Calculated properties

formula & system & functional & remark & result \\
\hline
Ru (0001), bare & reaction [C4H11O3Si]H* + HfCp(NMe2)3 → [C4H11O3Si]Hf(C5H5)(NMe2)2* + HNMe2 (HfCp(NMe2)3 = (cyclopentadienyl)tris(dimethylamido)hafnium) at a full inhibitor layer of butyltrihydroxysilane (bound by Si(nBu)(OH)3 → SiC4H11O3* + ½ H2; 5.1 per nm²), 1.57 nm² cell, gas at 10 Pa & transition-state theory on r²SCAN+rVV10 & not checked against measurements; from a constrained structure, not a true saddle; the final products' energy is unknown; with estimated vibrations & log10 of net reaction events per site per second at 150 °C, disregarding competing reactions -43.4; log10 of net reaction events per site per second at 250 °C, disregarding competing reactions -36.4; log10 of net reaction events per site per second at 350 °C, disregarding competing reactions -31.7 \\
methyl-terminated amorphous SiO$_2$ with residual OH (2.8 Si-CH$_3$ and 1.4 OH per nm²), a model of SiOCH & reaction C10H23Si* + H2 → C10H24Si + H* at a full inhibitor layer of (dimethylamino)dimethyl(octyl)silane (bound by SiMe2(nOct)(NMe2) + H* → SiC10H23* + C2H7N; 0.7 per nm²), 1.45 nm² cell, gas at 10 Pa & transition-state theory on HSE06-D3(BJ)//r²SCAN+rVV10 & r2SCAN+rVV10 missed its lab check on layers' densities and losses; crowded by its periodic images; one patch of a glass that a learned potential made; the slab may have a lower form & log10 of net reaction events per site per second at 150 °C, disregarding competing reactions -27.8; log10 of net reaction events per site per second at 250 °C, disregarding competing reactions -21.9; log10 of net reaction events per site per second at 350 °C, disregarding competing reactions -17.9; log10 of net reaction events per site per second at 450 °C, disregarding competing reactions -15.0 \\
clean TiN(100) surface & reaction Ru(tmm)(CO)3 → Ru(tmm)(CO)2* + CO* (Ru(tmm)(CO)3 = tricarbonyl(trimethylenemethane)ruthenium) at a full inhibitor layer of pinacolborane (bound by HBpin → HBpin*; 2.2 per nm²), 1.78 nm² cell, gas at 10 Pa & transition-state theory on rev-vdW-DF2//r²SCAN+rVV10 & not checked against measurements; from a constrained structure, not a true saddle; the product can fall back, so it assumes a further step that takes 1 s; with estimated vibrations & log10 of net reaction events per site per second at 150 °C, disregarding competing reactions -21.6; log10 of net reaction events per site per second at 250 °C, disregarding competing reactions -20.0; log10 of net reaction events per site per second at 350 °C, disregarding competing reactions -19.0 \\
H-terminated Si$_{0.5}$Ge$_{0.5}$(100)-(2×1) (one H per dimer atom) & reaction Si-H* + SiH3Cl → Si-Cl* + SiH4, 1.22 nm² cell, gas at 10 Pa & transition-state theory on HSE06-D3(BJ)//r²SCAN+rVV10 & r2SCAN+rVV10 missed its lab check on sticking probabilities; one random arrangement of the alloy; with estimated vibrations & log10 of net reaction events per site per second at 150 °C, disregarding competing reactions -14.7; log10 of net reaction events per site per second at 250 °C, disregarding competing reactions -11.6; log10 of net reaction events per site per second at 350 °C, disregarding competing reactions -9.5; log10 of net reaction events per site per second at 450 °C, disregarding competing reactions -8.0 \\
W (110), bare & reaction HfCl4 → HfCl3* + Cl* at a full inhibitor layer of phenol (bound by phenol → C6H5O* + ½ H2; 2.7 per nm²), 1.48 nm² cell, gas at 10 Pa & transition-state theory on optB88-vdW//r²SCAN+rVV10 & not checked against measurements; the product can fall back, so it assumes a further step that takes 1 s; with estimated vibrations & log10 of net reaction events per site per second at 150 °C, disregarding competing reactions -0.2; log10 of net reaction events per site per second at 250 °C, disregarding competing reactions -2.8; log10 of net reaction events per site per second at 350 °C, disregarding competing reactions -4.6 \\
model native oxide of Mo: a-MoO$_3$, 4.1 OH nm⁻² & reaction C4H10O3P* + H2 → BuPO3H2 + H* at a full inhibitor layer of butylphosphonic acid (bound by BuPO3H2 + OH* → PC4H10O3* + H2O; 3.4 per nm²), 1.46 nm² cell, gas at 10 Pa & transition-state theory on r²SCAN+rVV10 & this method missed its lab check on layers' densities and losses; an upper limit; from a constrained structure, not a true saddle; one patch of a glass that a learned potential made; the reference surface relaxed to a lower form; with estimated vibrations & log10 of net reaction events per site per second at 150 °C, disregarding competing reactions -14.6; log10 of net reaction events per site per second at 250 °C, disregarding competing reactions -10.0; log10 of net reaction events per site per second at 350 °C, disregarding competing reactions -7.5; log10 of net reaction events per site per second at 450 °C, disregarding competing reactions -5.8 \\
Cu (111), bare & reaction Ru(EtCp)2 → Ru(EtCp)* + EtCp* (Ru(EtCp)2 = bis(ethylcyclopentadienyl)ruthenium) at a full inhibitor layer of 1,2,4-triazole (bound by triazole → C2H2N3* + ½ H2; 5.4 per nm²), 1.48 nm² cell, gas at 10 Pa & transition-state theory on rev-vdW-DF2//r²SCAN+rVV10 & not checked against measurements; a lower path may exist; from a constrained structure, not a true saddle; the final products' energy is unknown; the inhibitors move aside, over an unknown barrier; with estimated vibrations & log10 of net reaction events per site per second at 150 °C, disregarding competing reactions -61.9; log10 of net reaction events per site per second at 250 °C, disregarding competing reactions -50.2; log10 of net reaction events per site per second at 350 °C, disregarding competing reactions -42.2 \\
amorphous HfO$_2$ with no terminating surface groups & reaction [C6H6N]* + Ru(tmm)(CO)3 → [C6H6N]Ru(tmm)(CO)2* + CO (Ru(tmm)(CO)3 = tricarbonyl(trimethylenemethane)ruthenium) at a full inhibitor layer of aniline (bound by aniline → C6H6N* + H*; 1.7 per nm²), 1.19 nm² cell, gas at 10 Pa & transition-state theory on ωB97M-V//r²SCAN+rVV10 & not checked against measurements; an unconfirmed saddle; one patch of a glass that a learned potential made; with estimated vibrations & log10 of net reaction events per site per second at 150 °C, disregarding competing reactions -16.6; log10 of net reaction events per site per second at 250 °C, disregarding competing reactions -13.6; log10 of net reaction events per site per second at 350 °C, disregarding competing reactions -11.6 \\